DFT results

ruthenium iridium oxide RuIrO4 (No. 65), under biaxial strain of -0.75% in the (100) plane; DFT (r2SCAN); electronic density of states near the Fermi level (within about 0.2 eV) 0.430 states/eV per atom; strain energy 2.784 meV per atom; average in-plane stress (tensile positive) -5.421 GPa